Calculated properties

We ran rev-vdW-DF2//r2SCAN+rVV10 on the reaction O-H* + O-AlCl2* → (O)2AlCl* + HCl (later ligand exchange; following O-H* + AlCl3 → O-AlCl2* + HCl; the grafted Al is bonded to one O and one OH of the surface) on amorphous SiO2 with an areal OH density of 4.1 groups/nm² (1.45 nm² slab cell) (remark: not checked against measurements; one patch of a glass that a learned potential made) and found that its reaction energy (to the separated products, at the best site found) is 1.37 eV. When dissociative electron capture by gaseous SnH(NH2)3 to give Sn(NH2)3⁻ and atomic hydrogen is calculated with PBE0-D3(BJ)//ωB97X-D3(BJ) (remark: not checked against measurements), the thermochemical threshold energy at 0 K is 0.94 eV. We ran rev-vdW-DF2 on the reaction Ir(CH2CHCHCH2)(Cp)* → Ir(CH2CHCHCH2)* + (Cp)* on Ir(111) (remark: this method puts whole depositions too far uphill) and found that its reaction energy (each species adsorbed separately) is -2.98 eV. When substitutional potassium on the silicon site in zinc-blende silicon carbide (using elemental reference phases for the atomic chemical potentials) is calculated with r2SCAN with HSE06 band edges (remark: not converged with the cell's size; not checked against measurements), the formation energy with Fermi level in mid gap is 9.35 eV and the most stable charge with Fermi level in mid gap is 1 e.